1. InGa2AlSb4 (R3m), +3% biaxial strain in the (0001) plane: PET-MAD-S 1.6 (machine-learned potential) E_strain 17.23 meV atom⁻¹, half-trace of the in-plane stress tensor (compression negative) 2.886 GPa
2. TiGeO4 (#65), under biaxial strain of -1% in the (100) plane: GGA-PBE E_strain 3.867 meV atom⁻¹, half-trace of the in-plane stress tensor (compression negative) -5.728 GPa
3. Al2Ga3InP6 (#6), +1% uniaxial strain parallel to [010]: GGA-PBE E_strain 0.796 meV atom⁻¹, stress along the uniaxial loading direction (positive for tension) 1.161 GPa
4. orthorhombic magnesium germanium nitride (#33), biaxially strained by +3% in the (100) plane, cell otherwise fixed: PET-MAD-S 1.6 (machine-learned potential) E_strain 23.30 meV atom⁻¹, half-trace of the in-plane stress tensor (compression negative) 9.979 GPa
5. AlInO3 (#194), under biaxial strain of +1% in the (10-10) plane: r²SCAN E_strain 2.171 meV atom⁻¹, half-trace of the in-plane stress tensor (compression negative) 3.173 GPa
6. Co3RhRu4 (#25), biaxially strained by +2% in the (001) plane, cell otherwise fixed: SevenNet-l3i5 (machine-learned potential) E_strain 18.24 meV atom⁻¹, half-trace of the in-plane stress tensor (compression negative) 10.66 GPa
7. SnSiO4 (I41md), +1.2% biaxial strain in the (001) plane: rigid-ion Morse (force field) E_strain 3.550 meV atom⁻¹, half-trace of the in-plane stress tensor (compression negative) 4.457 GPa
8. Cd2SSe (P3m1), -1% biaxial strain in the (0001) plane: PET-OMat-S+D3(BJ) (machine-learned potential) E_strain 1.435 meV atom⁻¹, half-trace of the in-plane stress tensor (compression negative) -0.865 GPa